1. slab model of the orthorhombic Pca21 HfO2 (011) surface (free-standing, 8 cation layers), bare slab, polar direction along c, face labels follow the polarization of the bulk-truncated structure: r²SCAN+rVV10 (remark: not checked against measurements; the film left that phase as it relaxed, and what it became depends on the search) spacing between cation layers 1 and 2 (counted from the polarization's positive face) 1.125 Å, spacing between cation layers 2 and 3 (counted from the polarization's positive face) 2.503 Å, spacing between cation layers 3 and 4 (counted from the polarization's positive face) 1.259 Å, spacing between cation layers 4 and 5 (counted from the polarization's positive face) 2.417 Å, spacing between cation layers 5 and 6 (counted from the polarization's positive face) 1.259 Å, spacing between cation layers 6 and 7 (counted from the polarization's positive face) 2.503 Å
2. isolated slab with 4 metal-atom layers built from bulk P42/nmc ZrO2 in the (001) orientation, indexing cell: 3.6 × 3.6 × 5.2 Å, surface substitution: O → 2 F, count on each face: 2 per 26 Å² cell: r²SCAN+rVV10 (remark: not checked against measurements; the film left that phase as it relaxed, and what it became depends on the search) spacing between cation layers 1 and 2 (counted from the surface, mean of both faces) 2.720 Å, spacing between cation layers 2 and 3 (counted from the surface, mean of both faces) 2.438 Å
3. slab model of the orthorhombic Pca21 Hf0.5Zr0.5O2 (011) surface (free-standing, 8 cation layers), polar axis c, Hf and Zr in alternate planes, in-plane lattice relaxed, with areas as cut, with 1 × (OH⁻ added on the positive face and H⁺ added on the negative face) per 37 Å² cell: r²SCAN+rVV10 (remark: not checked against measurements) spacing between cation layers 1 and 2 (counted from the polarization's positive face) 1.397 Å, spacing between cation layers 2 and 3 (counted from the polarization's positive face) 1.986 Å, spacing between cation layers 3 and 4 (counted from the polarization's positive face) 1.744 Å, spacing between cation layers 4 and 5 (counted from the polarization's positive face) 1.846 Å, spacing between cation layers 5 and 6 (counted from the polarization's positive face) 1.758 Å, spacing between cation layers 6 and 7 (counted from the polarization's positive face) 1.882 Å